SrPb2Zr3F18 (space group Immm) by HSE06 hybrid DFT (remark: doubtful: it includes the strain energy of another functional's geometry) => excess enthalpy over a mechanical mixture of Fm-3m SrZrF6 and Fm-3m PbZrF6 0.153 meV/atom